{"compound": "monoclinic Mg2ScAl3O8", "space_group": "Cm", "method": "r2SCAN", "volume [Å³/atom]": 9}
{"compound": "Sc2InAl2N5", "space_group": "C2/m", "method": "PBEsol", "formation energy [eV/atom]": -1.2}
{"compound": "B8 BaO", "system": "+2% biaxial strain in the (10-10) plane", "method": "r2SCAN", "calculated lowest direct band-gap energy E_dir [eV]": 2.929, "observed": "unstrained BaO (NaCl type, Fm-3m): smallest direct gap = 3.98 eV (single crystal, 2 K, direct gap at X point)"}
{"compound": "tetragonal Al4P2AsSb", "space_group": "I-4", "method": "PET-OMat-S (machine-learned potential)", "bulk modulus B0 [GPa]": 69}
{"compound": "rhombohedral InSe", "space_group": "R-3m", "method": "LDA", "calculated energy gap [eV]": 0.2, "observed": "InSe (γ): band gap = 1.25 eV (direct, bulk)"}
{"compound": "tetragonal RhIrCu4", "space_group": "P4/mmm", "method": "r2SCAN", "ρλ along the c-axis [10⁻¹⁶ Ω m²]": 16.27}
{"compound": "BaRh2Sb", "space_group": "R-3m", "method": "SG4", "remark": "without LO-TO splitting", "highest Γ-point phonon frequency [1/cm]": 219}
{"compound": "trigonal SrZn2P2", "space_group": "P-3m1", "system": "at 12 GPa", "method": "LDA", "reciprocal of the direction-averaged inverse hole effective mass [m_e]": 0.208}
{"compound": "triclinic Zr3CuAu2Ga3Sn3", "space_group": "P-1", "system": "-3% biaxial strain in the (010) plane", "method": "HSE06", "DOS within ~0.4 eV of EF [states/eV per atom]": 0.316, "strain-induced change in total energy [meV/atom]": 18.35, "mean in-plane stress σ∥ (positive = tensile) [GPa]": -5.317}
{"compound": "trigonal MgCdSnS3", "space_group": "P3m1", "method": "EV93", "electron band mass [m_e]": 0.30}
{"compound": "orthorhombic Zr2WSi6", "space_group": "C222", "method": "r2SCAN", "volume [Å³/atom]": 15}
{"compound": "monoclinic NiPt2Au9", "space_group": "C2/m", "method": "PBEsol", "remark": "without LO-TO splitting", "highest Γ-point phonon frequency [1/cm]": 185}